DFT results

triclinic RuCuO3 in P-1, No. 2, compare: mixture | BEEF-vdW | BEEF-vdW formation energy: -0.775 eV atom⁻¹ | formation energy uncertainty from the BEEF-vdW ensemble: 0.228 eV atom⁻¹ | spread in the energy relative to the mixture of competing phases: 32 meV per atom | share of ensemble functionals that energetically favor it over the mixture of competing phases: 7 %
monoclinic TiZr2N4 in P21/m, No. 11 | DFT-r2SCAN | average volume per atom: 11.3 Å3/atom
tetragonal Ti2MnC2H(110) slab in P4/nmm, No. 129 | DFT-r2SCAN | work function: 4.28 eV
CrRuO5 in P-1 | r²SCAN+rVV10 | average volume per atom: 11.8 Å3/atom
Ta3AgSi in Cm | DFT-r2SCAN | net spin moment: 0.00 μB/atom
YInTiO5 in Pnma | DFT-r2SCAN | net spin moment: 0.00 μB/atom
monoclinic V2CrFeAgCsO9 in P21/m, No. 11 | r²SCAN+U | bulk modulus B0: 50 GPa
cubic SnHgSr in F-43m, No. 216 | r²SCAN+rVV10 | average volume per atom: 30.5 Å3/atom
rhombohedral AlFeO3 in R3c, No. 161 | DFT-r2SCAN | net spin moment: 0.00 μB/atom; vs observed: AlFeO3 (orthorhombic, Pna21): saturation moment per atom 0.08 μB (powder, approximate, spontaneous magnetization per Fe)
SrAl3B in Pmmm | DFT-r2SCAN | calculated density: 3.04 g/cc | formation energy with respect to competing phases: 26 meV per atom | cohesive energy Ec: 4.05 eV atom⁻¹ | N(EF): 0.26 per eV per atom
triclinic Tl2Se2O7(001) slab in P1, No. 1 | DFT-r2SCAN (remark: perhaps lowered by a distortion) | surface formation energy: 0.16 J m-2
triclinic ReNaSiO6 in P-1, No. 2 | DFT-r2SCAN | calculated density: 4.02 g/cc | formation energy with respect to competing phases: 36 meV per atom | cohesive energy Ec: 5.66 eV atom⁻¹
monoclinic Fe2Ta3Si in P2/m, No. 10 | DFT-r2SCAN | net spin moment: 0.00 μB/atom
orthorhombic Sr3GeBr2 in Immm, No. 71 | r²SCAN+rVV10 | average volume per atom: 33.3 Å3/atom
FeAsO3 in R-3 | r²SCAN+U+rVV10 | calculated density: 4.44 g/cc | formation energy with respect to competing phases: 38 meV per atom
triclinic Ag2Ge2RuS5 in P1, No. 1 | r²SCAN+rVV10 | formation enthalpy: -0.33 eV atom⁻¹
triclinic Al3NiO6 in P1, No. 1 | r²SCAN+U | net spin moment: 0.10 μB/atom
tetragonal Mn11V14C10 in I4/m, No. 87, double counting: fixed, bands: pbesol, kelvin: 600 | PBEsol+DMFT at 600 K with a fixed double counting | spectral weight on magnetic ions normalised to the total at the poorer edge of the DMFT energy gap, assigned 0 if there is no gap or a broad band sets it: 0.00 %
VPdSi in Pnma, double counting: fixed, bands: pbesol, kelvin: 600 | PBEsol+DMFT at 600 K with a fixed double counting, paramagnetic | Eg (DMFT, paramagnetic): 0.0 eV | DMFT quasiparticle mass enhancement m*/mb: 2.08 | coefficient of the T-linear electronic heat capacity per formula unit in DMFT: 13.9 mJ/(mol K²) | DMFT long-time local moment along one axis in the paramagnetic state, maximum over sites: 1.09 μB | maximum DMFT instantaneous local moment √⟨m_z²⟩: 2.23 μB
rhombohedral Os3Ru6Ti7Sb4 in R3m, No. 160 | DFT-r2SCAN | formation energy with respect to competing phases: 15 meV per atom
orthorhombic BeB2C2 in Pnnm, No. 58 | DFT-r2SCAN | bulk modulus B0: 279 GPa
triclinic SnCr2BaS5 in P-1, No. 2 | DFT-r2SCAN | formation enthalpy: -1.24 eV atom⁻¹
Ba2HgIrO6 in Fm-3m, (110) surface | r²SCAN+rVV10 (remark: perhaps lowered by a distortion) | surface formation energy: 0.92 J m-2
Pb2ScOsO6 in C2/m | DFT-HSE06 | net spin moment: 0.00 μB/atom
hexagonal Rh2MnCuO5 in P-6m2, No. 187 | r²SCAN+U | E(trial's own order) − E(lowest order found, collinear or not): 26.1 meV per magnetic atom | energy gain of noncollinear order at fixed geometry: 19.3 meV per magnetic atom | spin-spin angle θij of the nearest noncollinear pair: 120 deg | E(lowest collinear) − E(noncollinear): 18.6 meV per magnetic atom | energy gain of noncoplanar order over the lowest coplanar or collinear state: 0.0 meV per magnetic atom | magnetisation μ₀M with spins free to rotate: 0.00 T
hexagonal VZrP in P-62m, No. 189 | DFT-r2SCAN | calculated density: 6.17 g/cc | formation energy with respect to competing phases: 47 meV per atom | cohesive energy Ec: 5.75 eV atom⁻¹ | N(EF): 0.29 per eV per atom
tetragonal PtMn5As2 in P4/nmm, No. 129 | r²SCAN+rVV10 | site magnetic moment (max.): 4.00 μB | saturation magnetisation μ_0M_s: 0.00 T | abs(P(EF)): 0.00 % | magnetic energy difference ΔE = E_other − EFM (lowest-energy other order): -171 meV per magnetic atom
NiNb2N4 in P-1 | DFT-r2SCAN | formation enthalpy: -0.61 eV atom⁻¹
Sc2Co12P7 in P-6 | DFT-r2SCAN | average volume per atom: 11.3 Å3/atom
trigonal Cr3RbO8 in P-3, No. 147 | DFT-r2SCAN (remark: the magnetic order is undecided) | net spin moment: 0.25 μB/atom
Th3P2N2 in R-3m | DFT-r2SCAN | formation enthalpy: -1.77 eV atom⁻¹
tetragonal Cu2Mn3(101) slab in I4/mmm, No. 139 | DFT-r2SCAN | work function: 3.99 eV